[rev-vdW-DF2] CCHCHCHC(C)CHC adsorbed on the Ru(0001) surface precovered with 3.9 × 10^14 O atoms/cm², simulation cell of 1.02 nm² in the surface plane: net Bader charge on the adsorbate = -1.29 e, work function change on adsorption = -0.56 eV, highest harmonic wavenumber of the adsorbate = 3071 cm-1
[rev-vdW-DF2] additional O adatom on Mo(110) already carrying 4.6 O atoms/nm², simulation cell of 1.75 nm² in the surface plane: net Bader charge on the adsorbate = -1.03 e, work function change on adsorption = 0.08 eV, highest harmonic wavenumber of the adsorbate = 509 cm-1
[rev-vdW-DF2] N2 adsorbed on the Rh(111) surface precovered with 6.0 × 10^14 N atoms/cm², simulation cell of 1.01 nm² in the surface plane (remark: the layer has a lower arrangement that the search missed): net Bader charge on the adsorbate = -0.11 e, work function change on adsorption = -0.07 eV, highest harmonic wavenumber of the adsorbate = 2194 cm-1
[r²SCAN+rVV10] SiH2Cl2 adsorbed on amorphous SiO2 with 2.1 OSiMe3 and 2.1 OH per nm², coverage 0.69 per nm², intact (remark: distant slab atoms move, so it may depend on the cell's size; one small patch, and a learned potential made the glass; the surface is metastable, as it has a lower form): net Bader charge on the adsorbate = 0.00 e, vacuum level shift on adsorption = 0.26 eV
[r²SCAN+rVV10] atomic N adsorbed on bare C54-TiSi2(001), coverage of 0.64 nm⁻² (remark: the thin slab distorts; the surface is metastable, as it has a lower form): net Bader charge on the adsorbate = -2.19 e, work function change on adsorption = 0.08 eV, magnitude of the adsorbate's Hirshfeld spin moment = 0.00 μB
[r²SCAN+rVV10] W(CO)6 on Ir(111) precovered with 0.25 ML O in fcc sites, (2×2) cell, molecularly adsorbed at 0.98 per nm² (remark: at best metastable, as a reacted form is lower in r2SCAN+rVV10): net Bader charge on the adsorbate = -0.02 e, work function change on adsorption = -0.50 eV